DFT results

When Au<sub>2</sub>CoSc<sub>3</sub> in P4/mmm, tetragonal is calculated with PBEsol, the DOS within ~0.4 eV of E<sub>F</sub> is 0.739 states/eV per atom, the spin polarization near the Fermi level is -0.65 % and the maximum site-projected spin moment is 0.677 μ_B.
We ran PBEsol on substitutional aluminum on the platinum site in fluorite-type Sn<sub>2</sub>Pt in Fm-3m, cubic (1 out of 8) (remark: doubtful) and found that its DOS within ~0.4 eV of E<sub>F</sub> is 0.429 states/eV per atom.
When Si substituting for Al in MgLa2Al in P4/mmm (1 in 8) is calculated with r2SCAN, the DOS within ~0.4 eV of E<sub>F</sub> is 0.767 states/eV per atom.
We ran HSE06 on Sn<sub>4</sub>Rh<sub>3</sub> in R-3m, rhombohedral and found that its DOS within ~0.4 eV of E<sub>F</sub> is 0.353 states/eV per atom.
When Cu3Zn in I4/mmm is calculated with r2SCAN+rVV10, the DOS within ~0.4 eV of E<sub>F</sub> is 0.263 states/eV per atom.
When a neutral selenium vacancy in SnNbS<sub>2</sub>Se<sub>2</sub> in P-3m1, trigonal (24-atom simulation cell) is calculated with rVV10, the DOS within ~0.4 eV of E<sub>F</sub> is 0.317 states/eV per atom.
When Ni<sub>4</sub>Co<sub>7</sub>Ru in P3m1, trigonal is calculated with r2SCAN, the DOS within ~0.4 eV of E<sub>F</sub> is 0.899 states/eV per atom, the spin polarization near the Fermi level is -54.71 % and the maximum site-projected spin moment is 1.942 μ_B.
When neutral copper on the gold site (next to 2 Cu and 6 Sn) in Sn<sub>3</sub>CuAu<sub>2</sub> in P312, trigonal (36-atom simulation cell) is calculated with r2SCAN, the DOS within ~0.4 eV of E<sub>F</sub> is 0.358 states/eV per atom.